DFT results

LiCa2NSe (space group P4/mmm), Ge-on-N substitution, 1 in 8
functional: r2SCAN+rVV10
net magnetic moment of the simulation cell (spin only): 1 μ_B
maximum local spin moment: 0.251 μ_B

LiLaGe2 (space group Pnma), Al-on-Ge substitution (4-fold site), 1 in 16
functional: hybrid DFT (HSE06)
substitutional energy: 0.62 eV

AgAl5 (space group P-3m1)
functional: DFT-PBEsol
mean atomic volume: 16.2 Å^3/atom

MgZn6O7 (space group Imm2), neutral native O interstitial, 28-atom cell, from the pure elements
functional: DFT-PBEsol
ΔEf: 1.56 eV

BaTeS3 (space group Pnma), Pb-on-Ba substitution, 1 in 8
functional: r2SCAN+rVV10+SOC
remark: doubtful: it includes the strain energy of another functional's geometry
substitutional energy: 4.67 eV

TiAg2Al, (110) film, about 8 Å thick
functional: hybrid DFT (HSE06)
WF: 4.20 eV

Sc4AsSb3 (space group Cmmm), neutral Sb-on-As antisite defect, 32-atom cell, from the pure elements
functional: hybrid DFT (HSE06)
remark: doubtful: it includes the strain energy of another functional's geometry
ΔEf: 0.76 eV

PdAu4Ag3 (100) (space group I4/mmm), 8.1 Å film
functional: HSE12s
WF: 4.56 eV

LaC8 (space group P6/mmm)
functional: TM
density of electronic states g(E) within roughly 0.2 eV on either side of the Fermi level: 0.192 states/eV per atom

BaAg2SiSe4 (space group I-42m)
functional: r2SCAN+SOC
ΔHf: -0.93 eV atom⁻¹

Ti2RuFe2IrZnGa (space group I212121)
functional: DFT-PBEsol
ΔHf: -0.45 eV atom⁻¹

YFeAl4 (001) (space group Pmma), 6.7 Å film
functional: mBEEF
WF: 3.80 eV

Ga2Sn2Bi (space group P4/mbm)
functional: HSE12s
calculated band gap Eg: 0.00 eV

PbSnO3 (space group R-3c), In-on-Sn substitution, 1 in 6
functional: DFT (r2SCAN)
net magnetic moment of the simulation cell (spin only): 1 μ_B
maximum local spin moment: 0.125 μ_B

PbMnBr4 (space group P2/m), 2D sheet, 2 layers
functional: HISS
ionization energy: 7.56 eV

Ta3VW4 (110) (space group P4/mmm), 9.0 Å film
functional: DFT-PBEsol
density of electronic states g(E) within roughly 0.2 eV on either side of the Fermi level: 0.882 states/eV per atom

LiMgPtSb (110) (space group F-43m), 9.1 Å film
functional: DFT-PBEsol
surface formation energy: 0.60 J/m2

LiSr2RuO6 (100) (space group I4/m), 8.2 Å film
functional: DFT (r2SCAN)
remark: doubtful: the cells may differ in a second way, such as a distortion that only some of them made, so their differences needn't come from the stated change
WF: 5.54 eV

BeZn3O4 (space group Pmn21), Ga-on-Zn substitution (site 2 of 2), 1 in 12
functional: DFT (r2SCAN)
calculated widest gap in the density of states around EF: 2.100 eV
calculated ε(lowest unoccupied) − ε(highest occupied): 0.000 eV

Cu3AlTe4 (space group I-42m)
functional: DFT-PBEsol
density of electronic states g(E) within roughly 0.4 eV on either side of the Fermi level: 0.535 states/eV per atom

NbIr2Rh (space group P4/mmm), neutral Rh-on-Ir antisite defect, 32-atom cell, from the pure elements
functional: DFT (r2SCAN)
ΔEf: 0.13 eV

Hf3TiPd2 (space group P4mm), neutral Pd vacancy (8-fold site), 24-atom cell, from the pure elements
functional: r2SCAN+SOC
remark: doubtful: it includes the strain energy of another functional's geometry
ΔEf: 2.51 eV

TiMnCoGe (space group F-43m), neutral Ge-on-Co antisite defect, 32-atom cell
functional: DFT (r2SCAN)
remark: doubtful
net magnetic moment of the simulation cell (spin only): 1 μ_B
maximum local spin moment: 0.427 μ_B

In4N3P (space group Pm), As-on-N substitution (site 2 of 3), 1 in 12
functional: hybrid DFT (HSE06)
substitutional energy: 0.09 eV